First-principles data

*HCHO → *HCO + *H on Rh(111) predosed with chlorine to 6.0 atoms nm⁻² (simulation cell of 1.01 nm² in the surface plane) was studied in r2SCAN+rVV10//rev-vdW-DF2 (remark: the same calculation in rev-vdW-DF2 missed its lab check on clean surfaces' barriers; the slab's lower magnetic state isn't used), where its activation barrier relative to the adsorbed reactant equals 0.17 eV, its reverse activation energy relative to the separately adsorbed products equals 0.81 eV and its ΔΔE_TS (covered − clean, each vs. gas phase) equals 0.62 eV. the reaction HfH(NH)F* → Hf(NH)F* + H* on Hf/N-terminated HfN(100) was studied in optB88-vdW//rev-vdW-DF2 (remark: the same calculation in rev-vdW-DF2 missed its lab check), where its activation barrier relative to the adsorbed reactant equals 0.80 eV. the decomposition of surface-bound CH2CCH(CH2)O to surface-bound CH2CH(O)CCH and hydrogen adatom on Ir(100) was studied in r2SCAN+rVV10//rev-vdW-DF2 (remark: the same calculation in rev-vdW-DF2 missed its lab check), where its activation barrier relative to the adsorbed reactant equals 0.22 eV. Within r2SCAN+rVV10//rev-vdW-DF2, H transfer from adsorbed COH to the Si/Ti-terminated C54-TiSi2(131) surface (unit cell with a < b < c) to give CO* and H* (remark: the same calculation in rev-vdW-DF2 missed its lab check) is found to have an activation barrier relative to the adsorbed reactant of 0.71 eV. Within optB88-vdW//rev-vdW-DF2, the reaction CH2CCH2O* → CHCCH2O* + H* on Co(0001) (remark: the same calculation in rev-vdW-DF2 missed its lab check) is found to have an activation barrier relative to the adsorbed reactant of 0.38 eV. the elementary step CH3CH(CH3)OH* ⟶ CH3CH(CH3)O* + H* on a Ru(0001) surface precovered with 2,3-dimethylbutadiene at 1.3 nm⁻² (1.59 nm² cell, dmbd: 2,3-dimethylbutadiene) was studied in RPBE//rev-vdW-DF2 (remark: the reactant is unbound in this method, so this means little), where its activation barrier relative to the adsorbed reactant equals 0.69 eV. the reaction CH3CH(CH3)NCCH3* → CH3CH(CH3)NCCH2* + H* on Ni/Si-terminated NiSi(010) (axes b < a < c) was studied in optB88-vdW//rev-vdW-DF2 (remark: the same calculation in rev-vdW-DF2 missed its lab check), where its activation barrier relative to the adsorbed reactant equals 1.04 eV. Within rev-vdW-DF2, the reaction Sc(Me-amd)Cp2* → Sc(CH3NC(CH3)NCH2)Cp2* + H* on Al/Sc-terminated Al3Sc(111) precovered with 2.0 Me-amd per nm² (2.03 nm² cell, Me-amd: N,N'-dimethylacetamidinate) (remark: this method missed its lab check on clean surfaces' barriers) is found to have an activation barrier relative to the adsorbed reactant of 1.22 eV and a saddle-point energy with respect to the gaseous reactant of 0.38 eV. the reaction HCHO* → CH2* + O* on Mo(110) precovered with 8.9 Cl per nm² (1.12 nm² cell) was studied in RPBE//rev-vdW-DF2 (remark: the layer rearranges into a higher form than its reference, and a lower one may exist; the reactant is unbound in this method, so this means little), where its activation barrier relative to the adsorbed reactant equals 0.61 eV. Within optB88-vdW//rev-vdW-DF2, surface SiH3N(CH3)2 splitting into N(CH3)2 and SiH3, all adsorbed, on Co/Si-terminated CoSi(100) precovered with 3.4 CH2CHCH2 per nm² (simulation cell of 1.17 nm² in the surface plane) (remark: the same calculation in rev-vdW-DF2 missed its lab check on clean surfaces' barriers; an adsorbed state may be short-lived; it may split as it lands; the layer rearranges into a higher form than its reference, and a lower one may exist; only an estimate, as no saddle converged) is found to have an activation barrier relative to the adsorbed reactant of 1.49 eV. Within RPBE//rev-vdW-DF2, Mo(NH2)Cl5* → MoCl5* + NH2* on the Mo/N-terminated β-Mo2N(001) surface (remark: the path may rise further; only an estimate, as no saddle converged; further bonds break past the saddle) is found to have an activation barrier relative to the adsorbed reactant of 0.66 eV. the reaction AlCl3* → AlCl2* + Cl* on Al-terminated RuAl(100) precovered with 2.5 Me-amd per nm² (1.61 nm² cell, Me-amd: N,N'-dimethylacetamidinate) was studied in r2SCAN+rVV10//rev-vdW-DF2 (remark: the same calculation in rev-vdW-DF2 missed its lab check on clean surfaces' barriers; the layer rearranges into a higher form than its reference, and a lower one may exist; the barrier may be too high, as the path starts above the reactants' lowest state; the saddle has no imaginary mode on a rigid slab), where its activation barrier relative to the adsorbed reactant equals 0.59 eV. Within optB88-vdW//rev-vdW-DF2, the reaction Al(C2H5)2(dmap)* → Al(C2H5)2* + dmap* on Al/Cu-terminated θ-CuAl2(101) (dmap: 1-dimethylamino-2-propoxide) (remark: the same calculation in rev-vdW-DF2 missed its lab check) is found to have an activation barrier relative to the adsorbed reactant of 0.69 eV and a saddle-point energy with respect to the gaseous reactant of -1.04 eV. Within optB88-vdW//rev-vdW-DF2, the elementary step SiH2Cl* → SiH2* + Cl* at the Si/Ti-terminated (0001) surface of Ti5Si3 (remark: the same calculation in rev-vdW-DF2 missed its lab check; the program warned about an electronic state; the barrier may be too low, as DFT didn't follow the whole path) is found to have an activation barrier relative to the adsorbed reactant of 0.38 eV. Within optB88-vdW//rev-vdW-DF2, the reaction TiCl4* → TiCl3* + Cl* on Al-terminated γ-TiAl(110) precovered with 8.8 Cl per nm² (1.37 nm² cell) (remark: the same calculation in rev-vdW-DF2 missed its lab check on clean surfaces' barriers; the surface itself rearranges; the layer has a lower arrangement that the search missed; the layer rearranges into a higher form than its reference, and a lower one may exist; the search may have missed a lower arrangement of the layer; may include a further rebuilding of the surface; the layer is metastable; only an estimate, as no saddle converged) is found to have an activation barrier relative to the adsorbed reactant of 2.91 eV. the reaction CoH(PF3)4* → CoH(PF3)3* + PF3* on Si-terminated CoSi2(111) precovered with 4.7 I per nm² (1.49 nm² cell) was studied in optB88-vdW//rev-vdW-DF2 (remark: the same calculation in rev-vdW-DF2 missed its lab check on clean surfaces' barriers; only an estimate, as no saddle converged), where its activation barrier relative to the adsorbed reactant equals 1.84 eV, its saddle-point energy with respect to the gaseous reactant equals 1.15 eV and its ΔΔE_TS (covered − clean, each vs. gas phase) equals 0.35 eV. Ta(CH3)3Cl2* → Ta(CH3)3Cl* + Cl* on Ta-precovered, Si-terminated TaSi2(10-12) (17.7 Ta/nm²) (simulation cell of 1.53 nm² in the surface plane) was studied in optB88-vdW//rev-vdW-DF2 (remark: the same calculation in rev-vdW-DF2 missed its lab check on clean surfaces' barriers; the surface itself rearranges; it may split as it lands; the layer has a lower arrangement that the search missed; the barrier may be far too high, as the path may not begin at the reactant's lowest pose), where its activation barrier relative to the adsorbed reactant equals 0.43 eV. Within r2SCAN+rVV10//rev-vdW-DF2, the reaction cyclo[CH(SiH3)CHCHCHCH]* → cyclo[CH(SiH2)CHCHCHCH]* + H* on Mo/Si-terminated tetragonal MoSi2(110) (remark: the same calculation in rev-vdW-DF2 missed its lab check; an earlier saddle may be higher) is found to have an activation barrier relative to the adsorbed reactant of 0.31 eV and a saddle-point energy with respect to the gaseous reactant of -2.30 eV. the reaction Ni(iPr-amd)2* → Ni(CH3CH(CH2)NC(CH3)NCH(CH3)CH3)(iPr-amd)* + H* on Al/Ni-terminated NiAl(110) precovered with 21.9 Ni per nm² (1.64 nm² cell, iPr-amd: N,N'-diisopropylacetamidinate) was studied in rev-vdW-DF2 (remark: this method missed its lab check on clean surfaces' barriers; the barrier may be far too high, as the path may not begin at the reactant's lowest pose; the surface itself rearranges; the program warned about an electronic state), where its activation barrier relative to the adsorbed reactant equals 1.24 eV and its saddle-point energy with respect to the gaseous reactant equals -3.34 eV. Within RPBE//rev-vdW-DF2, the reaction Al(CH3)2F* → Al(CH3)F* + CH3* on Pt(111) (remark: a bond is so stretched that an adsorbate may be little more than its pieces; further bonds break past the saddle) is found to have an activation barrier relative to the adsorbed reactant of 0.05 eV. the reaction MoBr4* → MoBr3* + Br* on Si-terminated Mo3Si(110) precovered with 14.8 H per nm² (1.35 nm² cell) was studied in optB88-vdW//rev-vdW-DF2 (remark: the same calculation in rev-vdW-DF2 missed its lab check on clean surfaces' barriers; the layer rearranges into a higher form than its reference, and a lower one may exist; an adsorbed state may be short-lived), where its activation barrier relative to the adsorbed reactant equals 0.35 eV. the reaction Hf(CH3O)(MeCp)2(CH3)* → Hf(cyclo[C(CH2)CHCHCHCH])(CH3O)(MeCp)(CH3)* + H* on Si-terminated HfSi(210) (axes b < c < a) was studied in r2SCAN+rVV10//rev-vdW-DF2 (remark: the same calculation in rev-vdW-DF2 missed its lab check), where its activation barrier relative to the adsorbed reactant equals 1.04 eV and its saddle-point energy with respect to the gaseous reactant equals -1.04 eV. the HCl* dissociation step to Cl* + H* on RhAl(110), Al/Rh termination, 6.9 Cl per nm² precoverage (simulation cell of 1.01 nm² in the surface plane) was studied in RPBE//rev-vdW-DF2 (remark: an adsorbed state may be short-lived; the reactant is unbound in this method, so this means little), where its activation barrier relative to the adsorbed reactant equals 0.40 eV. Within optB88-vdW//rev-vdW-DF2, the reaction Ti(N(CH3)2)2Cl2* → Ti(CH3NCH2)(N(CH3)2)Cl2* + H* on Al-terminated Al3Ti(110) precovered with 17.1 Al per nm² (simulation cell of 1.4 nm² in the surface plane) (remark: the same calculation in rev-vdW-DF2 missed its lab check on clean surfaces' barriers) is found to have an activation barrier relative to the adsorbed reactant of 1.27 eV and a saddle-point energy with respect to the gaseous reactant of 0.31 eV. Within optB88-vdW//rev-vdW-DF2, the reaction NiCp(NO)* → Ni(Cp)* + NO* on Si-terminated NiSi2(111) precovered with 5.2 I per nm² (simulation cell of 1.15 nm² in the surface plane) (remark: the same calculation in rev-vdW-DF2 missed its lab check on clean surfaces' barriers; an adsorbed state may be short-lived) is found to have an activation barrier relative to the adsorbed reactant of 0.49 eV. Within optB88-vdW//rev-vdW-DF2, CH2OH* → CHOH* + H* on Al/Cu-terminated η2-CuAl(001) (axes b < c < a) (remark: the same calculation in rev-vdW-DF2 missed its lab check) is found to have an activation barrier relative to the adsorbed reactant of 1.72 eV. Al(CH3)3* → Al(CH3)2* + CH3* on F-precovered, Al-terminated Al3Ta(110) (15.1 F/nm²) (simulation cell of 1.4 nm² in the surface plane) was studied in RPBE//rev-vdW-DF2 (remark: the surface itself rearranges; the layer rearranges into a lower form than its reference; the layer has a lower arrangement that the search missed; counts from the reactant's rearranged layer; the top may be too high, as its layer is in a higher form than the reactant's; the search may have missed a lower arrangement of the layer; may include a further rebuilding of the surface; the path may rise further; only an estimate, as no saddle converged), where its activation barrier relative to the adsorbed reactant equals 0.76 eV. the reaction Rh(CH2CHCH2)(CO)2* → Rh(CH2CHCH2)(CO)* + CO* on Si-terminated MnP-type RhSi(011) (axes b < a < c) precovered with 7.6 I per nm² (simulation cell of 1.58 nm² in the surface plane) was studied in optB88-vdW//rev-vdW-DF2 (remark: the same calculation in rev-vdW-DF2 missed its lab check on clean surfaces' barriers; an adsorbed state may be short-lived), where its activation barrier relative to the adsorbed reactant equals 1.09 eV.